Simulation summary

Formula; System; Theory; Remark; Result
amorphous Si3N4 with 4.3 F and 4.3 NH per nm²; etch step (*N)2(*NH)SiF + HF(g) → (*N)(*NH)SiF2 + *NH (HF breaking the Si-N back bond (to *N)), at the Si that starts bonded to F at 1.59, N at 1.69, N at 1.80 and N at 1.84 Å, whose 1.80 Å bond breaks, 1.16 nm² cell; transition-state theory on HSE06-D3(BJ)//r2SCAN+rVV10; "r2SCAN+rVV10 missed its lab check on barriers; its edge-sharing tetrahedra may be unusually reactive; one patch of a glass that a learned potential made; one site of one small amorphous model; the surface is metastable, as it has a lower form"; "log₁₀[r(1 Torr, 25 °C)/s⁻¹] for reaction from the gas phase (r per free site) -11.5; log₁₀[r(1 Torr, 250 °C)/s⁻¹] for reaction from the gas phase (r per free site) -5.7; log₁₀[r(1 Torr, 600 °C)/s⁻¹] for reaction from the gas phase (r per free site) -2.5; log10 of the rate constant in s⁻¹ for reaction from the adsorbed state at 25 °C -9.0; log10 of the rate constant in s⁻¹ for reaction from the adsorbed state at 250 °C -0.1; log10 of the rate constant in s⁻¹ for reaction from the adsorbed state at 600 °C 4.6"
Ge(100)-(2×1), with one F on each dimer atom; "etch step (*Ge)GeF3 + HCl(g) → *GeH + GeClF3(g) (HCl breaking the last Ge-Ge back bond; once the site has reacted with 2 F2), 1.28 nm² cell"; transition-state theory on HSE06-D3(BJ)//r2SCAN+rVV10; "r2SCAN+rVV10 missed its lab check on barriers; other bonds change too"; "log₁₀[r(1 Torr, 25 °C)/s⁻¹] for reaction from the gas phase (r per free site) -20.8; log₁₀[r(1 Torr, 250 °C)/s⁻¹] for reaction from the gas phase (r per free site) -10.9; log₁₀[r(1 Torr, 600 °C)/s⁻¹] for reaction from the gas phase (r per free site) -5.4; log10 of the rate constant in s⁻¹ for reaction from the adsorbed state at 25 °C -16.0; log10 of the rate constant in s⁻¹ for reaction from the adsorbed state at 250 °C -3.9; log10 of the rate constant in s⁻¹ for reaction from the adsorbed state at 600 °C 2.6"
(101) face of α-cristobalite (SiO2) bearing 4.9 single silanols (≡Si–OH) per square nanometre; "reaction O-WF3(OH)2* + H2O → O-WF2(OH)3* + HF (co-reactant's ligand exchange; following O-H* + WF6 → O-WF5* + HF and then O-WF5* + H2O → O-WF4(OH)* + HF and then O-WF4(OH)* + H2O → O-WF3(OH)2* + HF; the grafted W is bonded to one O of the surface), 1.63 nm² supercell"; transition-state theory on rev-vdW-DF2//r2SCAN+rVV10; "r2SCAN+rVV10 missed its lab check on barriers; a higher saddle may lie on the way; the products lie above the transition state"; "log10 of the pseudo-first-order rate constant (s⁻¹) for reaction of a free site with the gas at 1 Torr and 100 °C -2.3; log10 of the pseudo-first-order rate constant (s⁻¹) for reaction of a free site with the gas at 1 Torr and 200 °C -1.5; log10 of the pseudo-first-order rate constant (s⁻¹) for reaction of a free site with the gas at 1 Torr and 300 °C -1.0; log10 of the pseudo-first-order rate constant (s⁻¹) for reaction of a free site with the gas at 1 Torr and 400 °C -0.6; log10 of the rate constant (s⁻¹) for reaction from the adsorbed state at 100 °C -1.4; log10 of the rate constant (s⁻¹) for reaction from the adsorbed state at 200 °C 1.4"